Calculated properties

r2SCAN on r2SCAN+rVV10 geometries predicts that a surface O atom (bonded to Si, and to Hf of the adsorbate; 0.2 Å below the adsorbate-free surface's top heavy atom) beside the adsorbed product of the step O-Hf(C5H5)(NMe2)2* + H → O-Hf(C5H5)(NMe2)(NMeCH2)* + H2 (earlier: HfCp(NMe2)3 binds at O-H and loses NMe2 as HNMe2) on α-cristobalite SiO₂(101) surface with 4.9 single silanol groups per nm² (adsorbate coverage of 0.61 per nm²) (remark: the product may have lower forms) has a ground-state Bader charge of O of -1.48 e and a Bader atomic charge q(O) in the core-hole final state, hole charge counted of -0.84 e.

r2SCAN+rVV10//rev-vdW-DF2 gives the reaction cyclo[CH(SiCl3)CHCHCHCH]* → (Cp)* + SiCl3* on Ni/Si-terminated NiSi(010) (axes b < a < c) (remark: the same calculation in rev-vdW-DF2 missed its lab check) an activation energy (Ea) relative to the adsorbed reactant state of 2.04 eV and a saddle-point energy with respect to the gaseous reactant of -0.65 eV.

transition-state theory on rev-vdW-DF2//r2SCAN+rVV10 gives the reaction O-H* + MoCl5 → O-MoCl4* + HCl at a full inhibitor layer of trichloro(propyl)silane (bound by Si(nPr)Cl3 + H* → SiC3H7Cl2* + HCl; 2.7 per nm²), less one molecule per cell, on amorphous Al2O3 with 7.2 OH per nm² (1.11 nm² cell, gas at 10 Pa) (remark: not checked against measurements; one patch of a glass that a learned potential made; the slab has a lower form; with estimated vibrations) a log10 of the site-normalized net reaction rate in s⁻¹ at 250 °C, with competing channels neglected of -0.1, a log10 of the site-normalized net reaction rate in s⁻¹ at 400 °C, with competing channels neglected of -0.4 and a log10 of the site-normalized net reaction rate in s⁻¹ at 550 °C, with competing channels neglected of -0.5.

r2SCAN with half a core hole gives an O atom (of a hydroxyl; neighbours Ga at 1.84 Å (which has 4 O), In at 2.12 Å (5 O); H at 1.042 Å; 1.04 Å from the defect) at interstitial H (charge +1; as a hydroxyl; nearest metals Ga at 2.3 Å, In at 2.7 Å, In at 2.8 Å, Ga at 2.8 Å and In at 3.0 Å) in InGaZnO₄ with an amorphous structure (1 eV smearing, energy calibration from the experimental ZnO peak position) (remark: not checked against measurements; a learned potential made the glass) a peak absorption cross section at the oxygen K edge (1st peak out of 2) of 0.94 Mb and a cross section at the 2nd of 2 maxima in the O K-edge NEXAFS of 1.47 Mb.

r2SCAN+rVV10//rev-vdW-DF2 predicts that CH₃CH₂CH₃ adsorbed on the Ir(211) surface (remark: the same calculation in rev-vdW-DF2 missed its lab check on binding energies) has a Gibbs free energy change on adsorption (harmonic) at 200 °C and 10 Pa of 0.36 eV, a Gibbs free energy change on adsorption (harmonic) at 300 °C and 10 Pa of 0.59 eV and a Gibbs free energy change on adsorption (harmonic) at 400 °C and 10 Pa of 0.81 eV.

r2SCAN gives Pd on Si's site in β-Si3N4 (P63/m) (net spin 1 μB at charge -3 and 0 μB at charge -4) (remark: an unsure charge correction) a ΔQ in the one-dimensional configuration coordinate diagram (-3/-4) of 3.55 amu^½ Å and a maximum displacement of any atom between the q = -3 and q = -4 geometries of 0.30 Å.

ωB97M(2) with measured sublimation enthalpies and rev-vdW-DF2's formation energy of the solid gives the reaction 3 MoH2Cp2(g) + 4/3 SiH3Cl(g) → Mo3Si(s) + 1/3 SiCl4(g) + 6 CpH(g) + 2 H2(g) (remark: the same calculation in ωB97M-V missed its lab check) a 298 K reaction enthalpy of -0.65 eV.

rev-vdW-DF2 gives WHCl₅ adsorbed on the W(110) surface (remark: a pose with a barely broken bond is lower; some starts fell apart, so it may be short-lived) a net Bader charge of the adsorbate of -1.87 e, a Δφ on adsorption at 1.14 nm² per adsorbate of 0.34 eV and a largest harmonic frequency of the adsorbed species of 1568 cm-1.

r2SCAN predicts that the recoil ejection of Cl from the surface of H-terminated Si(111) (one H per surface Si) after addition of 1.7 HCl per nm² (Cl knocked outward at 0° to the surface normal, starting 0.26 Å below the highest atom, 1 Cl-Si bond to the substrate, 1.15 nm² supercell at 0 K) (remark: this method missed its lab check on differences between elements' cohesive energies) has a frozen-geometry removal energy E_rem of neutral Cl of 4.16 eV.

transition-state theory on optB88-vdW//r2SCAN+rVV10 predicts that the reaction Hf(NMe2)4 → HfC8H24N4(H)* (in which the surface's O-H bond parts, with what it took from the surface in brackets; Hf(NMe2)4 = tetrakis(dimethylamido)hafnium) at a full inhibitor layer of bis(dimethylamino)dimethylsilane (bound by SiMe2(NMe2)2 + H* → SiC4H12N* + C2H7N; 1.7 per nm²) on amorphous HfO2 with 6.7 OH per nm² (1.19 nm² cell, gas at 10 Pa) (remark: not checked against measurements; a product has no bond to the surface, and might desorb; one patch of a glass that a learned potential made; the product can fall back, so it assumes a further step that takes 1 s; with estimated vibrations) has a log10 of the site-normalized net reaction rate in s⁻¹ at 150 °C, with competing channels neglected of -15.9, a log10 of the site-normalized net reaction rate in s⁻¹ at 250 °C, with competing channels neglected of -16.8 and a log10 of the site-normalized net reaction rate in s⁻¹ at 350 °C, with competing channels neglected of -17.5.

transition-state theory on rev-vdW-DF2//r2SCAN+rVV10 gives tetrakis(dimethylamido)titanium adsorbed on a full inhibitor layer of aniline (bound by aniline → C6H6N* + ½ H2; 1.9 per nm²), less one molecule per cell, on bare Ru(0001) (1.57 nm² cell) (remark: not checked against measurements; with estimated vibrations) an Arrhenius activation energy of molecular desorption at 250 °C of 2.18 eV, a log10 of the rate coefficient for molecular desorption in s⁻¹ at 150 °C of -2.2, a log10 of the rate coefficient for molecular desorption in s⁻¹ at 250 °C of 2.8 and a log10 of the rate coefficient for molecular desorption in s⁻¹ at 350 °C of 6.2.

TASK gives a-HfO₂/a-In₂O₃ interface with a nearby oxygen vacancy (6.5 angstroms inside the In₂O₃ (amorphous) from interface 1) (remark: one site in one model; one charge is only metastable; the glass itself may hold the carrier; a lower structure may be missing; the same calculation in HSE06 missed its lab check) a (+2/+1) charge transition level above the a-In₂O₃ VBM of 2.17 eV.

harmonic transition-state theory on rev-vdW-DF2 gives the reaction Al(CH3)2F* → Al(CH3)2* + F* on Mo(110) (remark: this method missed its lab check on barriers) a log10 of the backward rate constant in site⁻¹ s⁻¹ at 300 °C and unit coverages of 11.3 and a log10 of the probability of reaction per surface impingement from the gas at 300 °C of 0.0.

r2SCAN gives cleavage along the (111) plane of ZrC (Fm3̄m) (split across an interplanar gap of 1.36 Å, exposing zirconium on one face and carbon on the opposite face) (remark: the electronic state may change as the cut opens; r2SCAN probably overstates the clean faces' magnetism) a decohesion stress at 1.05 Å opening without atomic relaxation of 58.1 GPa, a decohesion stress at 1.4 Å opening without atomic relaxation of 43.4 GPa, a decohesion stress at 1.9 Å opening without atomic relaxation of 27.4 GPa, a decohesion stress at 2.6 Å opening without atomic relaxation of 4.21 GPa and a decohesion stress at 3.6 Å opening without atomic relaxation of 1.77 GPa.

ωB97X-D3(BJ) predicts that gaseous AlCl2(OEt) (name: dichloro(ethoxo)aluminium) has a shortest center-to-ligand Al-Cl distance of 2.070 Å, a max. central atom-ligand distance d(Al-Cl) of 2.080 Å, an Al–O distance of 1.670 Å, a Cl–Al–Cl angle of 120 degrees and a ∠Cl–Al–O of 120 degrees.

ωB97M-V//ωB97X-D3(BJ) gives the formation of the SnClBr₂⁺/Cl⁻ ion pair in electron collisions with free SnCl₂Br₂ molecules (remark: not checked against measurements) a thermochemical onset at 0 K of 8.31 eV.

ωB97M-V without VV10//ωB97X-D3(BJ) gives gaseous SiFCl2 (name: dichlorofluorosilyl radical) (remark: not checked against measurements) a mean static electronic polarisability of 8.19 Å³.

harmonic transition-state theory on optB88-vdW//rev-vdW-DF2 predicts that the reaction SiFI(a) → SiI(a) + F(a) on δ-Ni₂Si(100), Ni termination, b < a < c axis convention (remark: the same calculation in rev-vdW-DF2 missed its lab check on barriers; an adsorbate has partly split) has a log10 k_fwd (s⁻¹) at 200 °C of -0.7, a log10 k_fwd (s⁻¹) at 300 °C of 1.6 and a log10 k_fwd (s⁻¹) at 400 °C of 3.2.

rev-vdW-DF2//r2SCAN+rVV10 gives the reaction BuPO3H2 → O2P(OH)Bu* + H* (by O-H scission; BuPO3H2 = butylphosphonic acid) on hydroxylated m-ZrO₂(1̄11) surface (4.5 bridging OH/nm²) (cell footprint 1.33 nm²) (remark: r2SCAN+rVV10 missed its lab check on barriers; a lower path may exist; includes a rearrangement of the surface) an activation energy from the adsorbed state of 0.01 eV.

RPBE on rescaled r2SCAN geometries predicts that a freestanding nanowire (growth direction [110], diameter 0.83 nm) of Ta (Im3̄m) (14 atoms per unit cell) (remark: functionals differ widely on its moments) has a g(EF), electronic density of states per atom at the Fermi level of 1.43 states/(eV atom).

HSE06 ΔSCF on r2SCAN+rVV10 geometries gives an N atom (in C4H12NSi; bonded to 2 C and Si, and to Ga of the surface) of reacted SiMe3(NMe2) (split into C4H12NSi (on Ga and N) and CH3 (on Ga)) on clean GaN(101̄0) (adsorbate coverage of 1.01 per nm²) (remark: not checked against measurements; other products may be lower) a N 1s core-level shift relative to N bonded to 2 C and one Si in gas-phase SiMe3(NMe2) of 1.12 eV.